Computed values

formula	symmetry	case	theory	magnetic moment [Bohr magnetons per atom]
Co5Pt2	C2/m	-	N12	1.28
La3FeC3	Cmcm	(010) surface, 10.6 Å film	DFT (PBEsol)	0.17